Calculated properties

extra rhodium atom in compacted amorphous SiO₂, net charge 0, mean of per-cell minimum-energy sites; r2SCAN+rVV10 on r2SCAN geometries (remark: not checked against measurements; the glass is a bond-switching model); solution energy (against bulk Rh): 3.72 eV; solution energy (against a free Rh atom): -2.07 eV